Calculated properties

## cubic molybdenum [Im-3m], cleavage fracture on a (100) plane decorated with Be_Mo substitutional defects, Be coverage 2.52 atoms nm⁻² or 1 per 4 primitive 1×1 cells, no net cell charge, cleavage through a 1.58 Å interlayer gap
r²SCAN results
remark: r2SCAN probably overstates the clean faces' magnetism
unrelaxed cleavage energy at full separation: 6.917 J/m2

## cubic iridium [Fm-3m], cleavage fracture on a (111) plane decorated with Hf_Ir substitutional defects, Hf coverage 3.91 atoms nm⁻² or 1 per 4 primitive 1×1 cells, no net cell charge, cleavage through a 2.22 Å interlayer gap
r²SCAN results
unrelaxed cleavage energy at full separation: 5.229 J/m2